Computed values

crystal; space group; method; result
C14H17N5OS2Zn; #2; r²SCAN+rVV10; "Bader partial charge averaged over Zn sites 1.32 e; Bader partial charge averaged over C sites 0.36 e; Bader partial charge averaged over O sites -1.12 e; Bader partial charge averaged over N sites -1.34 e; Bader partial charge averaged over H sites 0.06 e; Bader partial charge averaged over S sites 0.24 e"
La3NiPd; #11; r²SCAN; "electric field gradient Vzz at Ni 5.87 ×10²¹ V/m²; EFG asymmetry parameter η at the Ni site 0.40; magnitude of CQ(Ni) 23.0 MHz; Ni NQR frequency ν_NQR (highest line) 11.8 MHz; electric field gradient Vzz at Pd -7.67 ×10²¹ V/m²; EFG asymmetry parameter η at the Pd site 0.04"
Rb2PuF7; C2/c; HSE; computed E_gap 3.24 eV
Cu3MgCr4O12; Im-3; r²SCAN+U; heat of formation -1.70 eV per atom
Sb2F13; #2; r²SCAN+rVV10; "electric field gradient Vzz at Sb 10.5 ×10²¹ V/m²; EFG asymmetry parameter η at the Sb site 0.19; magnitude of CQ(Sb) 137 MHz; Sb NQR frequency ν_NQR (highest line) 40.9 MHz"
YRu2Zn2C; #123; r²SCAN; "average QTAIM atomic volume of Y 15.4 Å^3; average QTAIM atomic volume of Ru 16.6 Å^3; average QTAIM atomic volume of Zn 15.6 Å^3; average QTAIM atomic volume of C 10.0 Å^3"
CaPd3Sb; Imma; r²SCAN; "electric field gradient Vzz at Ca 1.55 ×10²¹ V/m²; EFG asymmetry parameter η at the Ca site 0.84; magnitude of CQ(Ca) 1.53 MHz; Ca NQR frequency ν_NQR (highest line) 0.304 MHz; electric field gradient Vzz at Sb 12.4 ×10²¹ V/m²; EFG asymmetry parameter η at the Sb site 0.17"
NbIBr3; Immm; r²SCAN+rVV10; "hole mass along the a-axis 2.4 m_e; hole effective mass along [001] 8.9 m_e; hole effective mass along the b axis 17 m_e"